Simulation summary

[DFT (r2SCAN)] Sr3ZnIn (P21/m), (001) surface: work function = 2.49 eV
[DFT (r2SCAN)] MoCr3 (Cmcm), (110) surface: work function = 4.02 eV
[DFT (r2SCAN)] LaNb2O6 (C2/m), (20-1) surface: work function = 3.51 eV
[DFT (r2SCAN)] Ti6Al2C (P-3m1), (10-11) surface: work function = 3.83 eV
[DFT (r2SCAN)] orthorhombic DyTaN2 (Pnma), (012) surface: work function = 2.80 eV
[DFT (r2SCAN)] DyFe2B2 (I4/mmm), (105) surface: work function = 3.10 eV
[r2SCAN+rVV10] Zr3Ag4Zn2 (Cccm), (110) surface: work function = 4.54 eV
[DFT (r2SCAN)] monoclinic Sr3Pt4Cd7 (C2/m), (20-1) surface: work function = 3.51 eV
[r2SCAN+rVV10] ψ-Au3In2, (10-11) surface: work function = 4.53 eV
[r2SCAN+rVV10] orthorhombic Ti2ZnN (Cmcm), (001) surface: work function = 3.93 eV
[DFT (r2SCAN)] hexagonal Sr3Pd2P3 (P-62m), (0001) surface: work function = 1.77 eV
[DFT (r2SCAN)] orthorhombic ScTe5 (Cmcm), (010) surface: work function = 5.27 eV
[DFT (r2SCAN)] tetragonal Sc3SnO (P4/mbm), (201) surface: work function = 3.94 eV
[DFT (r2SCAN)] tetragonal dizirconium silicide (Zr2Si) (I4/mcm), (332) surface: work function = 3.91 eV
[DFT (r2SCAN)] D03 Fe3Ga, (311) surface: work function = 4.00 eV
[DFT (r2SCAN)] L12-ordered Cu3Ag, (110) surface: work function = 4.45 eV